WSeTe (No. 12), nanosheet, 1 layer thick / rVV10 / energy of cleavage: 0.42 J/m^2
TaWMo3 (I4mm) / r²SCAN / unit-cell edge length a: 3.175 Å / unit-cell edge length c: 15.96 Å
TaRh2 (No. 63) / r²SCAN+SOC / near-Fermi-level density of states (DOS, window half-width ≈ 0.2 eV): 0.623 states/eV per atom
W2SeTe3 (No. 10), nanosheet, N = 2 layers / LDA / conduction band minimum below the vacuum level: 3.83 eV
lacunar spinel V4AlS8 (No. 216), O_S center (3-fold site), doped with 12.5% oxygen / LDA / near-Fermi-level density of states (DOS, window half-width ≈ 0.4 eV): 0.704 states/eV per atom / spin polarisation of the electronic states near the Fermi level: 4.04 % / net spin magnetic moment per cell: 0.981 Bohr magnetons / maximum atom-resolved spin moment: 0.322 Bohr magnetons
CaNb2O6 (C2/m), (010) surface, 3.8 Å film / GGA-PBEsol / conduction band minimum below the vacuum level: 3.87 eV
barium copper sulfur fluoride (BaCuSF) (No. 129), (100) slab, 16.1 Å thin film / GGA-PBEsol / conduction band minimum below the vacuum level: 1.74 eV
Cu2HgSiO4 (No. 31) / PBEsol+D3(BJ) (remark: doubtful: it includes the strain energy of another functional's geometry) / formation energy: -1.23 eV per atom